With LDA, we obtain for tetragonal PtZnAl4(100) surface (I422) (6.1 Å slab) a workfunction of 4.51 eV.
With RPBE, we obtain for the (101) surface plane of tetragonal CuO (copper monoxide) (P42/mmc) (7.7 Å slab) a workfunction of 4.79 eV. As measured, CuO (C2/c) has a work function of 5.34 eV (photoelectric threshold of semiconductor, surface possibly not fully clean).
With PBEsol, we obtain for monoclinic ordered Si2.5Ge1.5C(010) surface (Cm) (5.3 Å slab) (remark: doubtful: the cell's symmetry or starting geometry may have kept it from a lower structure) a workfunction of 5.01 eV.
With PBE, we obtain for tetragonal Ni3Cu(100) surface (I4/mmm) (7.1 Å slab) a workfunction of 4.81 eV.